Computed values

* isolated neutral Zn–Y atom pair, lowest-energy electronic solution found, head-on encounter, energy as ECM: scalar-relativistic ωB97M-V (remark: not checked against measurements) minimum internuclear distance at a collision energy of 1000 eV 0.607 angstrom, minimum internuclear distance at a collision energy of 3000 eV 0.4246 angstrom
* the aqueous cleavage of the Si-O bond of Si(CH3)(OH)2-OSiH3 (a cluster model of a low-k organosilicate) by NH3, 3 further explicit waters, etchant at 1 mol/L, associative path: ωB97M-V/C-PCM//B3LYP-D4 (remark: this method missed its lab check) Gibbs free energy barrier at 25 °C (largest rise from the reactants or any preceding minimum) 116.9 kJ/mol, log10(k_Eyring/s⁻¹) per bond at 25 °C with 1 mol/L etchant -7.7
* isolated neutral Ar–V atom pair, lowest-energy electronic solution found: scalar-relativistic r2SCAN energy of the HOMO with the atoms 0.5 Å apart -4.92 eV, energy of the HOMO with the atoms 0.6 Å apart -6.05 eV, energy of the HOMO with the atoms 0.7 Å apart -5.25 eV, energy of the HOMO with the atoms 0.8 Å apart -4.85 eV, energy of the HOMO with the atoms 0.9 Å apart -4.29 eV, energy of the HOMO with the atoms 1 Å apart -4.32 eV
* elemental silicon, boron–indium defect pair (B_{Si}–In_{Si}), charge -1, spin 1/2, about C3v symmetry, nucleus: Si with 4 Si at 2.36 Å, 5.69 Å from the atom with the most spin, mean of 3 alike: HSE06 hybrid DFT Voronoi spin population of the atom 0.013 electrons, s-projected spin magnetization within the atom's PAW sphere 0.001 electrons, site-projected net spin of p character (PAW sphere) 0.005 electrons
* amorphous Al₂O₃ surface with OH at an areal density of 7.2 nm⁻², C atom (bonded to H and 2 C; one of 4 alike) of intact adsorbed benzotriazole, at a coverage of 0.90/nm²: HSE06 ΔSCF on r2SCAN+rVV10 geometries (remark: its lab check passed, but had no case like this; one small patch, and a learned potential made the glass; the surface is metastable, as it has a lower form) carbon 1s ionisation energy referred to the adsorbate-free surface's vacuum level after calibration against a single measured line 290.67 eV
* Ge(001)-(2×1), bare except at the reaction site, reaction BH2* → BH* + H* (decomposition of an adsorbed fragment; the group's H moves to a surface Ge atom that is three or more bonds from its site, and its B atom bonds to a surface Ge atom that is two bonds from its site) at the two atoms of one dimer (Ge-BH2 and Ge-H), A = 2.56 nm² per surface cell: RPBE//r2SCAN+rVV10 (remark: r2SCAN+rVV10 missed its lab check on barriers; a state with two lone dangling bonds may have a lower, spin-polarized form; the surface rearranged as it relaxed) forward reaction barrier, Ea,fwd 1.92 eV, ΔE‡_rev 1.30 eV
* amorphous indium gallium zinc oxide with an atomic ratio of In:Ga:Zn = 5:1:3, O atom (bonded to 1 In and 3 Zn; 3.68 Å from the defect) at interstitial H (charge +1; as a hydroxyl; nearest metals Zn at 2.4 Å, In at 2.5 Å, In at 2.8 Å, In at 3.0 Å and In at 3.1 Å): r2SCAN meta-GGA (remark: not checked against measurements; a learned potential made the glass; without the cell's charged background, about 0.2 eV higher per unit of positive charge; with the core hole its sign may differ) O 1s XPS binding energy shift (initial-state approximation) referenced to the mean of all O sites in the defect-free film 0.36 eV, initial-state O 1s core-level binding energy shift relative to the same atom in the defect-free structure 0.22 eV
* GaAl7N8 in Cm, C on N's site, an ordered alloy, on the 2a site with 3 Al + 1 Ga neighbours at a mean 1.91 Å: HSE06 hybrid DFT (remark: this charge state isn't settled) minimum C–Al interatomic distance in charge state -1 1.89 angstrom, off-center displacement of C (charge state -1) 0.02 angstrom
* bare Ir(111), N atom (bonded to 2 C and Ta; N-C 1.45 Å, N-Ta 2.08 Å) of intact adsorbed Ta(NMe2)5, coverage 0.98 per nm²: RPBE ΔSCF on r2SCAN+rVV10 geometries (remark: its lab check passed, but had no case like this; partly dissociated, with a bond stretched by over 18%; the hole is probably overscreened in this small cell; a charge-transfer final state, so the main line may lie higher) binding energy of the N 1s photoemission line (zero at the Fermi level, calibrated using one measured line) 397.68 eV
* glassy InGaZnO₄, O atom (bonded to 2 In, 1 Ga and 1 Zn; 3.81 Å from the defect) at interstitial H (charge -1; as a hydroxyl; nearest metals Ga at 2.3 Å, Ga at 2.4 Å, Ga at 2.7 Å, Zn at 2.7 Å and Zn at 2.7 Å): HSE06 on r2SCAN geometries (remark: such values missed their lab check; a learned potential made the glass; the structure isn't a minimum in HSE06; it may ionize in a larger cell; metals trap two of the electrons, and in HSE06 such forms are almost never as stable as charge +1; includes a lasting rearrangement of the glass) ¹⁷O quadrupolar coupling constant C_Q -3.35 MHz
* Cl-transfer step from adsorbed SiCl₃CH₃ to the Cu(111) surface, SiCl₃CH₃* → SiCl₂CH₃* + Cl*: r2SCAN+rVV10//rev-vdW-DF2 (remark: not checked against measurements) energy of reaction with all species adsorbed separately -0.85 eV
* the aqueous cleavage of the Si-N bond of Si(NH2)3-NHCH3 (a cluster model of SiCN) by H3PO4, 3 further explicit waters, etchant at 1 mol/L, associative path: ωB97M-V/C-PCM//B3LYP-D4 (remark: this method missed its lab check) G_rel of the 3rd intermediate (adduct, T = 25 °C, zero at isolated reactants) -66.5 kJ/mol, ΔG‡ of TS4 (Si–N bond scission) measured from the separated reactants at 25 °C -31.7 kJ/mol, G(product complex) − G(separated reactants) at 25 °C -127.6 kJ/mol